Computed values

PbVO₂ (R3̄m) by HSE06 → formation energy from the elements -1.85 eV/atom
Ruddlesden–Popper Sr3Ti2O7 (I4/mmm) by r2SCAN+D3(BJ)-ATM → formation energy from the elements -3.45 eV/atom
Pt5ZnSe (P4/mmm) by r2SCAN+rVV10 → formation energy from the elements -0.19 eV/atom
AlB2-type TiB₂ by RPA@r2SCAN → formation energy from the elements -1.05 eV/atom; vs lab value: formation enthalpy -70 kcal/mol (298 K)
CdSiPBi (I212121) by LDA → formation energy from the elements 0.10 eV/atom
Y2TiMoO8 (I-4) by HSE06 → formation energy from the elements -3.09 eV/atom
GaNiLa₂ (P4/mmm) by GGA-PBEsol → formation energy from the elements -0.36 eV/atom
La2PtCuZn4 (Amm2) by vdW-DF2 → formation energy from the elements -0.58 eV/atom
Be₄Na₄AsP₃ (I4mm) by r²SCAN → formation energy from the elements -0.55 eV/atom
Al₅GaN₅As (Cm) by r²SCAN → formation energy from the elements -1.08 eV/atom
AgLiO (F4̄3m) by MACE-MPA-0+D3(BJ) (machine-learned potential) → formation energy from the elements -0.76 eV/atom
Rh₂Ir₂Fe (Cm) by PET-OMat-S (machine-learned potential) (remark: not the ground state) → formation energy from the elements -0.05 eV/atom
Cd2Zn4S2TeSe3 (C2) by r2SCAN+D3(BJ) (remark: doubtful: it includes the strain energy of another functional's geometry) → formation energy from the elements -0.77 eV/atom
InGa₃NAs₃ (Pmm2) by GGA-PBEsol → formation energy from the elements -0.11 eV/atom
MoCr₃W₂ (Amm2) by MACE-MPA-0 (machine-learned potential) → formation energy from the elements 0.09 eV/atom
InLi₅O₄ (P2/m) by r2SCAN+rVV10 → formation energy from the elements -2.00 eV/atom